Within HISS, F at an interstitial site in amorphous In-Ga-Zn oxide (In:Ga:Zn = 10:1:1 at. ratio) (at a site where it rests at charge -1 as a fluoride ion, with F bonded to In at 2.19 Å, In at 2.28 Å, In at 2.32 Å, Fermi level at the conduction band minimum, against ½F2) (remark: a learned potential made the glass; not checked against measurements; one site in one model) is found to have a formation energy (charge -1) of -3.04 eV. Within HSE06 ΔSCF on r2SCAN geometries, P incorporated on the Si sublattice neighboring an O interstitial in beta-Si3N4 (charge -1, atom: N with 1 P at 1.69 Å and 2 Si at 1.76 to 1.77 Å, 1.7 Å from the defect) (remark: such values missed their lab check) is found to have a core-level N 1s binding-energy shift (relative to the same site in the perfect crystal) of 0.09 eV and a core-level N 1s binding-energy shift (relative to the mean over N's sites in the perfect crystal) of 0.19 eV.